Simulation summary

PET-MAD-S 1.6 (machine-learned potential) run on In3GaN4 (No. 215), Hf_In center, 1 in 12 finished: ΔE_sub = -3.8 eV
DFT-PBE run on GeSb2Te4 (No. 160), I_Te center (next to 3 Sb), 1 in 16 finished: ΔE_sub = 0.3 eV
DFT-PBE run on Ge3Sn3N8 (No. 5), Sb_Ge center (site 1 of 2), 1 in 6 (remark: doubtful: it includes the strain energy of another functional's geometry) finished: ΔE_sub = 2.4 eV
MACE-MPA-0 (machine-learned potential) run on Ga4P2AsSb (R3m), Te substituting for As, 1 in 4 finished: ΔE_sub = 0.3 eV